Simulation summary

Calculations on rock-salt GaN (Fm-3m) with GGA-PBE yield a Hill-averaged shear modulus GH of 139.4 GPa, a Hill-averaged Young's modulus of 341.8 GPa, a stiffness matrix element C11 of 313.2 GPa, a stiffness matrix element C12 of 155.1 GPa and a stiffness matrix element C44 of 203.8 GPa. In experiments on GaN (P63mc), the shear modulus is 120 GPa (isotropic average) and the Young's modulus is 295 GPa (nanoindentation).
With MACE-MPA-0 (machine-learned potential), we obtain for Mo1 Si4 Ti2 Zr1 (#6) a Hill-averaged shear modulus GH of 87.93 GPa and a Hill-averaged Young's modulus of 222.1 GPa.